Simulation summary

[HSE06 on r²SCAN geometries] amorphous InGaZnO4, In atom (bonded to 6 O at 2.09 to 2.35 Å), defect-free, quenched sample 8 (remark: such values missed their lab check, which had only other elements; a learned potential made the glass): ¹¹⁵In quadrupolar coupling constant C_Q = 148 MHz